According to HISS, a near-interface O vacancy complexed with 2 H atoms at o-Hf0.5Zr0.5O2(100)/a-Al2O3 (a-Al2O3 side of interface 1, d = 0.0 Å) (remark: one site in one model; a metastable level in HSE06; the same calculation in HSE06 missed its lab check) has a trap energy above the o-Hf0.5Zr0.5O2 valence band maximum, +2/+1 transition of 5.63 eV and a trap energy above the o-Hf0.5Zr0.5O2 valence band maximum, +1/0 transition of 3.91 eV.